formula; space group; system; experiment; functional; formation enthalpy [eV per atom]
Na₂Mg₂BiSb; P4mm, no. 99; -; -; rev-vdW-DF2; -0.48
Mg₂Ta₂Ir₃Pt; P4₂/mcm, no. 132; -; -; PBE; -0.60
ThHfPt₂; P2₁/m, no. 11; -; -; r2SCAN; -1.24
Mn₅O₄F₂; C2, no. 5; -; -; r²SCAN+U; -2.19
Mg₂SeI₂; P-3m1, no. 164; -; -; r²SCAN+rVV10; -1.30
HfMo₅Si₄; Amm2, no. 38; -; -; PBE; -0.35
BaLaMgTaO₆; P2₁/m, no. 11; -; -; r2SCAN; -3.39
In2NbS2; R3m; -; -; r2SCAN; -0.84
CeFe₄As₁₂; Im-3, no. 204; -; -; r2SCAN; -0.34
SrMn₂SiP; P4/mmm, no. 123; -; -; PBE; -0.54
Lu₃MgAu₂In₃; P-62m, no. 189; -; -; r2SCAN; -0.63
CsAu; P213; -; -; r2SCAN; -0.29
La4Mn2P2O5; R-3m; -; -; PBE; -2.45
PbVO₃Cl; Pnma, no. 62; -; -; r²SCAN+rVV10; -2.14
Ni₃Si₂Te₄; P-3m1, no. 164; NSP calculation; -; r²SCAN+rVV10; -0.27
alpha-GeTe; R3m; -; formation enthalpy -33.4 kJ/mol (298 K); r²SCAN+rVV10; -0.04